Calculated properties

r2SCAN+U predicts that Ba₁₀NiTi₈NbO₃₀ (I4/mmm) has a principal EFG component Vzz at the Ni site of -0.61 ×10²¹ V/m², an asymmetry parameter of the electric field gradient at Ni of 0.02, a Ni quadrupolar coupling magnitude of 2.39 MHz, a position of the highest-frequency peak in the nickel NQR spectrum of 1.20 MHz, a principal EFG component Vzz at the Nb site of -2.09 ×10²¹ V/m² and an asymmetry parameter of the electric field gradient at Nb of 0.00. r2SCAN meta-GGA predicts that Rb3Rh2IrSe6 (C2/m) has a n(Rb 4p) per atom summed over filled states of 6.0, an occupied Rb 4p band centre relative to the VBM of -11.92 eV, a n(Rh 4d) per atom summed over filled states of 8.0, an occupied Rh 4d band centre relative to the VBM of -2.21 eV, a n(Ir 5d) per atom summed over filled states of 7.7 and an occupied Ir 5d band centre relative to the VBM of -2.29 eV. r2SCAN meta-GGA predicts that Ag3BiS3 (R3c) has an electron band mass of 0.47 m0. r2SCAN meta-GGA predicts that FeCoIr₆ intermetallic (P4/mmm) has a volume per atom of 13.7 Å³ per atom. r2SCAN+U predicts that α-CaCr₂O₄ has an electron effective mass along [100] of 1.7 m0, an electron m* (∥ c) of 3.5 m0 and a conduction-band effective mass along b of 41 m0. r2SCAN shifted to the HSE06 gap predicts that FeTeS (Pmn2₁) has a n∞ of 3.80, an ε_inf of 14.5, a RI at 589 nm of 5.00, an optical birefringence (λ → ∞) of 0.378, a double refraction for 589 nm light of 0.716 and an optical absorption edge at 1 μm⁻¹ (direct transitions only) of 2.12 eV. r2SCAN meta-GGA gives Cr4USe8 (R-3m) an abs(m_spin) on U (SOC) of 1.97 μ_B and a total spin moment M_spin with spin–orbit coupling (SOC) of 13.90 μB per formula unit. r2SCAN meta-GGA predicts that NbMo₃Fe₈ intermetallic (P3m1) (remark: metallic, and in good metals electrons carry most of the heat) has a B/G ratio of 1.84, a compressional wave velocity of 6.30 km s⁻¹, a shear sound velocity of 3.53 km s⁻¹, a Debye-averaged speed of sound of 3.93 km s⁻¹, a ΘD of 495 K and a κL,min of 1.3 W/mK. r2SCAN meta-GGA gives YZnGa5 (P4/mmm) an average Bader charge of Y of 1.52 e, an average Bader charge of Zn of -0.07 e and an average Bader charge of Ga of -0.29 e. r2SCAN+rVV10 predicts that RbTaOBr₂Cl₂ (C2) has an average Bader charge of Rb of 0.85 e, an average Bader charge of Ta of 2.68 e, an average Bader charge of O of -1.15 e, an average Bader charge of Br of -0.55 e and an average Bader charge of Cl of -0.64 e. HSE06 hybrid DFT predicts that La₄SiTe₃ (P2/c) has a calculated band gap of 0.00 eV. r2SCAN+rVV10 predicts that K4AuOCl (Cmcm) has a volume per atom of 29.7 Å³ per atom.